Cr₂Zn₉Ga₃ (space group No. 164) | r2SCAN | ħω_p: 3.01 eV | RMS Fermi velocity: 3.39 ×10⁵ m/s | ρ_0 × λ: 21.0 ×10⁻¹⁶ Ω m² | smallest principal plasma frequency: 2.32 eV | plasma frequency along the direction where it is highest: 3.30 eV | ρ_0λ along the best axis: 18.8 ×10⁻¹⁶ Ω m²